{"compound": "EuVO4", "space_group": "I41/a", "system": "(001) surface, 5.7 Å film", "method": "r2SCAN", "net moment [μB per atom]": 1.0}
{"compound": "Pt2Ag", "system": "(11-20) film, about 12 Å thick ({110} on the underlying cubic axes), with Cu for the outermost Ag", "method": "r2SCAN", "density of states within about 0.2 eV of the Fermi level [states/eV per atom]": 1.097}
{"compound": "MgCoNi2N", "space_group": "P4/mmm", "method": "SCAN", "density of states within about 0.4 eV of the Fermi level [states/eV per atom]": 0.414, "spin polarisation near the Fermi level [%]": -37.13, "largest spin moment on one atom [μB]": 1.554}
{"compound": "KTcCl3", "space_group": "Cc", "system": "neutral Cl interstitial, 40-atom cell, from the pure elements", "method": "r2SCAN+rVV10", "remark": "doubtful: it includes the strain energy of another functional's geometry", "defect formation energy [eV]": -0.8}
{"compound": "orthorhombic ScZr7", "space_group": "Immm", "system": "point defect V(Zr)^0 (next to 2 Sc and 9 Zr), periodic cell with 24 atoms", "method": "PBEsol", "density of states within about 0.4 eV of the Fermi level [states/eV per atom]": 1.185}
{"compound": "hexagonal rubidium cobalt trichloride", "space_group": "P63/mmc", "system": "point defect Bi(Co), 1 in every 6 substituted", "method": "PBEsol", "lattice constant a [Å]": 7.019, "lattice constant c [Å]": 5.931, "mean distance from the doped site to its 6 nearest neighbours [Å]": 2.675, "change in volume per atom [%]": 6.113}
{"compound": "orthorhombic MgPd2", "space_group": "Pnma", "system": "(010) face, 8.2 Å thick film", "method": "HSE06", "remark": "doubtful: it includes the strain energy of another functional's geometry", "surface energy [J/m²]": 1.3}
{"compound": "IrNiO4", "system": "(001) slab, ~10 Å thick, indexed on the ordered crystal's axes", "method": "MS1", "density of states within about 0.2 eV of the Fermi level [states/eV per atom]": 0.487, "spin polarisation near the Fermi level [%]": 16.86, "largest spin moment on one atom [μB]": 1.058}
{"compound": "Hf2CoCu3Al2", "space_group": "P3m1", "system": "neutral Cu vacancy (next to 3 Al, 1 Co, 3 Cu and 4 Hf), 32-atom cell", "method": "r2SCAN+SOC", "density of states within about 0.4 eV of the Fermi level [states/eV per atom]": 0.515}
{"compound": "NiAg2Cu5", "space_group": "Pmmm", "system": "Zn substituting for Cu (next to 2 Ag and 10 Cu), 1 in 20", "method": "r2SCAN+rVV10", "density of states within about 0.4 eV of the Fermi level [states/eV per atom]": 0.402}
{"compound": "CsCaMnCl6", "space_group": "C2", "system": "(100) surface, 13.8 Å film", "method": "HSE06", "electron affinity [eV]": 5.9}
{"compound": "SnGe11", "space_group": "C222", "system": "neutral Sn-on-Ge antisite (site 5 of 5), 24-atom cell", "method": "r2SCAN", "mean outward shift of the defect site's first shell of neighbours [Å]": 0.117, "largest shift of a host atom [Å]": 0.130}